| crystal | system | functional | remark | result |
|---|---|---|---|---|
| a-HfO2 (F coverage: 6.7 nm⁻²) | reaction HfCl4 → HfCl3* + Cl* at a full inhibitor layer of aniline (bound by aniline → aniline*; 3.3 per nm²), less one molecule per cell,, 1.19 nm² supercell, gas pressure 10 Pa | transition-state theory on r2SCAN+rVV10 | not checked against measurements; a lower path may exist; from a constrained structure, not a true saddle; one patch of a glass that a learned potential made; the rate leaves out the wait in a deeper state, so may be far too fast; the slab has a lower form; the top may be a constrained point on the way into the layer; the top of the way in, as none of the reaction's own was located; with estimated vibrations | log10 of the prefactor of the reaction from the adsorbed state in s⁻¹ at 250 °C 13.1; decadic logarithm of the rate coefficient in s⁻¹ for reaction out of the adsorbed state at 250 °C 6.3 |
| clean Ru(0001) | reaction [C5H7O2]* + HfCp2Me2 → Me* + [C5H7O2]Hf(C5H5)2Me* (HfCp2Me2 = bis(cyclopentadienyl)dimethylhafnium) at a full inhibitor layer of acetylacetone (enol) (bound by Hacac → C5H7O2* + ½ H2; 2.5 per nm²), less one molecule per cell,, 1.57 nm² supercell, gas pressure 10 Pa | transition-state theory on r2SCAN+rVV10 | not checked against measurements; from a constrained structure, not a true saddle; with estimated vibrations | log10 of the prefactor of the reaction from the adsorbed state in s⁻¹ at 250 °C 13.1; decadic logarithm of the rate coefficient in s⁻¹ for reaction out of the adsorbed state at 250 °C 4.9 |
| (110)-oriented Mo with a (2×1) superstructure of O in threefold hollows (one O per two surface Mo atoms) | reaction [C4H9S]* + Ru(tmm)(CO)3 → [C4H9S]Ru(tmm)(CO)2* + CO (Ru(tmm)(CO)3 = tricarbonyl(trimethylenemethane)ruthenium) at a full inhibitor layer of butanethiol (bound by BuSH → C4H9S* + ½ H2; 5.0 per nm²), 1.82 nm² supercell, gas pressure 10 Pa | transition-state theory on r2SCAN+rVV10 | not checked against measurements; from a constrained structure, not a true saddle; with estimated vibrations | log10 of the prefactor of the reaction from the adsorbed state in s⁻¹ at 250 °C 12.5; decadic logarithm of the rate coefficient in s⁻¹ for reaction out of the adsorbed state at 250 °C -18.4 |
| bare Cu(111) | reaction MoO2(acac)2 → MoO(acac)2* + O* (MoO2(acac)2 = bis(acetylacetonato)dioxomolybdenum), 1.48 nm² cell, gas at 10 Pa | transition-state theory on r2SCAN+rVV10 | this method missed its lab check on sticking probabilities; the path was followed in a higher electronic state; with estimated vibrations | log10 of the prefactor of the reaction from the adsorbed state in s⁻¹ at 250 °C 11.5; decadic logarithm of the rate coefficient in s⁻¹ for reaction out of the adsorbed state at 250 °C -2.0 |
| bare W(110) | reaction AlEt3 → AlEt2* + Et* (AlEt3 = triethylaluminium) at a full inhibitor layer of butanethiol (bound by BuSH → C4H9S* + ½ H2; 6.1 per nm²), 1.48 nm² cell, gas at 10 Pa | transition-state theory on r2SCAN+rVV10 | not checked against measurements; from a constrained structure, not a true saddle; with estimated vibrations | log10 of the prefactor of the reaction from the adsorbed state in s⁻¹ at 250 °C 10.1; decadic logarithm of the rate coefficient in s⁻¹ for reaction out of the adsorbed state at 250 °C -33.5 |
| TiN (100), bare | reaction [C6H6N]* + Mo(CO)6 → [C6H6N]Mo(CO)5* + CO at a full inhibitor layer of aniline (bound by aniline → C6H6N* + ½ H2; 4.5 per nm²), 1.78 nm² supercell, gas pressure 10 Pa | transition-state theory on r2SCAN+rVV10 | not checked against measurements; from a constrained structure, not a true saddle; with estimated vibrations | log10 of the prefactor of the reaction from the adsorbed state in s⁻¹ at 250 °C 10.6; decadic logarithm of the rate coefficient in s⁻¹ for reaction out of the adsorbed state at 250 °C -38.3 |
| non-crystalline SiO2 with 4.1 surface OH groups per square nanometer | reaction O-[C3H9Si]* + Mo(MeCp)(CO)2(NO) → O-Mo(CO)2(NO)* + [C3H9Si]MeCp (Mo(MeCp)(CO)2(NO) = dicarbonyl(methylcyclopentadienyl)(nitrosyl)molybdenum) at a full inhibitor layer of (dimethylamino)trimethylsilane (bound by SiMe3(NMe2) + H* → SiC3H9* + C2H7N; 2.8 per nm²), less one molecule per cell,, 1.45 nm² supercell, gas pressure 10 Pa | transition-state theory on r2SCAN+rVV10 | not checked against measurements; a higher saddle may lie on the way; an unconfirmed saddle; one patch of a glass that a learned potential made; the slab has a lower form; with estimated vibrations | log10 of the prefactor of the reaction from the adsorbed state in s⁻¹ at 250 °C 12.8; decadic logarithm of the rate coefficient in s⁻¹ for reaction out of the adsorbed state at 250 °C -21.5 |
| bare Pt(111) | reaction [C5H4N]* + MoCl5 → Cl* + [C5H4N]MoCl4* at a full inhibitor layer of pyridine (bound by pyridine → C5H4N* + ½ H2; 4.2 per nm²), 1.67 nm² cell, gas at 10 Pa | transition-state theory on r2SCAN+rVV10 | not checked against measurements; each molecule is taken to wait as the bound ion; from a constrained structure, not a true saddle; the adsorbed precursor is ionized, so this holds only at about one per cell; with estimated vibrations | log10 of the prefactor of the reaction from the adsorbed state in s⁻¹ at 400 °C 11.9; decadic logarithm of the rate coefficient in s⁻¹ for reaction out of the adsorbed state at 400 °C 1.1 |
| clean Co(0001) | reaction HfCl4 → HfCl3* + Cl* at a full inhibitor layer of ethanol (bound by EtOH → C2H5O* + ½ H2; 5.4 per nm²), less one molecule per cell,, 1.47 nm² supercell, gas pressure 10 Pa | transition-state theory on r2SCAN+rVV10 | not checked against measurements; from a constrained structure, not a true saddle; the inhibitors move aside, over an unknown barrier; the reference layer relaxed to a lower form; the top may be a constrained point on the way into the layer; with estimated vibrations | log10 of the prefactor of the reaction from the adsorbed state in s⁻¹ at 250 °C 12.4; decadic logarithm of the rate coefficient in s⁻¹ for reaction out of the adsorbed state at 250 °C 8.7 |
| rutile SnO2(110) terminated by 4.7 terminal and 4.7 bridging OH groups per nm² | reaction O-[C3H9Si]* + MoO2Cl2 → O-MoO2Cl* + [C3H9Si]Cl at a full inhibitor layer of (dimethylamino)trimethylsilane (bound by SiMe3(NMe2) + H* → SiC3H9* + C2H7N; 2.3 per nm²), 1.29 nm² supercell, gas pressure 10 Pa | transition-state theory on r2SCAN+rVV10 | not checked against measurements; an unconfirmed saddle; sensitive to the slab's thickness; with estimated vibrations | log10 of the prefactor of the reaction from the adsorbed state in s⁻¹ at 400 °C 12.5; decadic logarithm of the rate coefficient in s⁻¹ for reaction out of the adsorbed state at 400 °C -3.1 |
| a-MoO3 with 4.1 OH/nm² (Mo native oxide model) | reaction Ru(tmm)(CO)3 → Ru(tmm)(CO)2* + CO (Ru(tmm)(CO)3 = tricarbonyl(trimethylenemethane)ruthenium) at a full inhibitor layer of bis(dimethylamino)dimethylsilane (bound by SiMe2(NMe2)2 + H* → SiC4H12N* + C2H7N; 2.0 per nm²), less one molecule per cell,, 1.46 nm² supercell, gas pressure 10 Pa | transition-state theory on r2SCAN+rVV10 | not checked against measurements; an unconfirmed saddle; one patch of a glass that a learned potential made; with estimated vibrations | log10 of the prefactor of the reaction from the adsorbed state in s⁻¹ at 250 °C 14.0; decadic logarithm of the rate coefficient in s⁻¹ for reaction out of the adsorbed state at 250 °C -3.7 |
| (OH + H)/Si(100)-(2×1) (1 OH and 1 H per dimer, all OH on the same side of the row) | reaction O-H* + HfCp(NMe2)3 → O-Hf(NMe2)3* + CpH (HfCp(NMe2)3 = (cyclopentadienyl)tris(dimethylamido)hafnium), 1.18 nm² supercell, gas pressure 10 Pa | transition-state theory on r2SCAN+rVV10 | this method missed its lab check on sticking probabilities; a higher saddle may lie on the way; a lower path may exist; with estimated vibrations | log10 of the prefactor of the reaction from the adsorbed state in s⁻¹ at 250 °C 13.6; decadic logarithm of the rate coefficient in s⁻¹ for reaction out of the adsorbed state at 250 °C 4.3 |
| bare cubic TaN(100), distorted | reaction [C5H4N]* + HfCl4 → Cl* + [C5H4N]HfCl3* at a full inhibitor layer of pyridine (bound by pyridine → C5H4N* + ½ H2; 5.2 per nm²), 1.54 nm² cell, gas at 10 Pa | transition-state theory on r2SCAN+rVV10 | not checked against measurements; from a constrained structure, not a true saddle; its electronic state is in doubt; the ideal slab's distortion is peculiar to this cell; the reference layer relaxed to a lower form; with estimated vibrations | log10 of the prefactor of the reaction from the adsorbed state in s⁻¹ at 250 °C 11.6; decadic logarithm of the rate coefficient in s⁻¹ for reaction out of the adsorbed state at 250 °C -26.4 |
| NH2/NH-terminated amorphous Si3N4 (4.3 NH2/nm², 4.3 NH/nm²) | reaction N-H* + MoCp2H2 → N-MoH2(C5H5)* + CpH (MoCp2H2 = bis(cyclopentadienyl)dihydridomolybdenum) at a full inhibitor layer of acetic acid (bound by AcOH + NH2* → C2H3O2* + NH3; 4.3 per nm²), less one molecule per cell,, 1.16 nm² supercell, gas pressure 10 Pa | transition-state theory on r2SCAN+rVV10 | not checked against measurements; its edge-sharing tetrahedra may be unusually reactive; one patch of a glass that a learned potential made; the slab has a lower form; with estimated vibrations | log10 of the prefactor of the reaction from the adsorbed state in s⁻¹ at 250 °C 11.5; decadic logarithm of the rate coefficient in s⁻¹ for reaction out of the adsorbed state at 250 °C -21.4 |
| non-crystalline Al2O3 with 7.2 surface OH groups per square nanometer | reaction O-[C8H11O2Si]* + MoO2Cl2 → O-MoOCl2(O[C8H11O2Si])* at a full inhibitor layer of trimethoxy(phenyl)silane (bound by SiPh(OMe)3 + H* → SiC8H11O2* + CH4O; 1.8 per nm²), 1.11 nm² supercell, gas pressure 10 Pa | transition-state theory on r2SCAN+rVV10 | not checked against measurements; a higher saddle may lie on the way; an unconfirmed saddle; one patch of a glass that a learned potential made; the slab has a lower form; with estimated vibrations | log10 of the prefactor of the reaction from the adsorbed state in s⁻¹ at 400 °C 13.2; decadic logarithm of the rate coefficient in s⁻¹ for reaction out of the adsorbed state at 400 °C 10.6 |
| hydrogen-passivated Si0.5Ge0.5(100)-(2×1) surface with a single H on every dimer atom | reaction RuCp2 → Ru(C5H5)* + C5H5* (RuCp2 = bis(cyclopentadienyl)ruthenium), 1.22 nm² supercell, gas pressure 10 Pa | transition-state theory on r2SCAN+rVV10 | this method missed its lab check on sticking probabilities; a lower path may exist; one random arrangement of the alloy; other bonds change too; the saddle covers only part of the step; with estimated vibrations | log10 of the prefactor of the reaction from the adsorbed state in s⁻¹ at 250 °C 12.8; decadic logarithm of the rate coefficient in s⁻¹ for reaction out of the adsorbed state at 250 °C -16.3 |
| hydroxylated m-ZrO2(-111) with 4.5 bridging OH/nm² | reaction O-H* + Ru(cymene)(chd) → O-Ru(cymene)(chd·H)* (Ru(cymene)(chd) = (1,3-cyclohexadiene)(p-cymene)ruthenium), 1.33 nm² supercell, gas pressure 10 Pa | transition-state theory on r2SCAN+rVV10 | this method missed its lab check on sticking probabilities; a lower path may exist; the saddle may be that of another motion; with estimated vibrations | log10 of the prefactor of the reaction from the adsorbed state in s⁻¹ at 250 °C 13.3; decadic logarithm of the rate coefficient in s⁻¹ for reaction out of the adsorbed state at 250 °C 3.3 |
| model of the native oxide film on cobalt, wurtzite CoO(0001) with bridging OH at a surface density of 5.7 nm⁻² | reaction O-H* + Mo(cht)(CO)3 → O-Mo(CO)3(cht·H)* (Mo(cht)(CO)3 = tricarbonyl(cycloheptatriene)molybdenum), 1.40 nm² supercell, gas pressure 10 Pa | transition-state theory on r2SCAN+rVV10 | this method missed its lab check on sticking probabilities; includes a rearrangement of the surface; the adsorbed molecule has a nearly broken bond; with estimated vibrations | log10 of the prefactor of the reaction from the adsorbed state in s⁻¹ at 250 °C 10.9; decadic logarithm of the rate coefficient in s⁻¹ for reaction out of the adsorbed state at 250 °C -0.5 |
| fully H-covered 4H-SiC(0001) with one adatom on each top Si site | reaction RuO4 → RuO3(H)* + O(H)* (in which its Ru-O bond parts, with what it took from the surface in brackets), 0.98 nm² supercell, gas pressure 10 Pa | transition-state theory on r2SCAN+rVV10 | this method missed its lab check on sticking probabilities; on the hexagonally stacked one of this polytype's two terraces | log10 of the prefactor of the reaction from the adsorbed state in s⁻¹ at 250 °C 12.0; decadic logarithm of the rate coefficient in s⁻¹ for reaction out of the adsorbed state at 250 °C 7.8 |